| compound | case | method | remark | log10 of the uptake rate on Ru(0001) over that on Si3N4 (150 °C) | log10 of the uptake rate on Ru(0001) over that on Si3N4 (250 °C) | log10 of the uptake rate on Ru(0001) over that on Si3N4 (350 °C) |
|---|---|---|---|---|---|---|
| pristine Ru(0001) compared with an amorphous Si3N4 surface carrying 4.3 NH2 and 4.3 NH groups per nm² | initial uptake of tetrakis(dimethylamido)titanium after the inhibitor acetylacetone (enol) (100 Pa; a layer with a one-molecule gap in each cell wherever it stays), precursor pressure of 10 Pa | transition-state theory on rev-vdW-DF2//r2SCAN+rVV10 (no better than guessing on published processes) | this method missed its lab check on sticking probabilities; first steps on ideal surfaces, not a film's selectivity; one patch of a glass that a learned potential made; the slab has a lower form; this approach missed its lab check on selectivity; uptake on Ru(0001) may be too high | 4.1 | 2.8 | 1.9 |